Compound & Case & Functional & Remark & Result \\
\hline
Ti substituting for Ni at the Σ5 (310)[001] symmetric tilt grain boundary in NiAl with the CsCl structure & substituting for Ni 2.0 Å from the boundary plane, one solute atom per 0.78 nm² & r²SCAN & not checked against measurements & segregation energy from a substitutional site in bulk NiAl (negative if bound) -0.64 eV \\
(111) surface of silicon with one H atop every top-layer Si atom & etch step (*Si)2Si(OH)2 + H2O(g) + NH3(g) → (*Si)Si(OH)3 + *SiH + NH3(g) (H2O breaking the Si-Si back bond, with NH3 as the proton's relay; once the site has reacted with 1 H2O), 1.15 nm² cell & HSE06-D3(BJ)//r2SCAN+rVV10 with a CCSD(T) cluster correction & not checked against measurements & co-adsorption energy of both molecules before reaction (negative if bound) -0.89 eV; reaction energy (from the separated reactants to the separated products) -0.79 eV; reaction energy (from the separated reactants to the adsorbed products, before desorption) -1.31 eV; desorption energy of the gaseous product 0.52 eV \\
gas-phase reaction HfCpCl3 → HfCl3 + Cp & - & ωB97M(2)//PBE0-D3(BJ) & not checked against measurements & reaction enthalpy at 298 K 450.9 kJ/mol \\
m-hafnia & N dopant on an O site (N_O), on the O site with 3 Hf neighbours at a mean 2.08 Å, net spin 1 μB at charge +4 and 0 μB at charge +3, in a metastable form at charge +3 & DD-r2SCAN & it has rearranged away from the named sites; one charge is never the lowest (negative U); such values missed their lab check & emission width at 0 K (electron capture at charge +4) 0.52 eV \\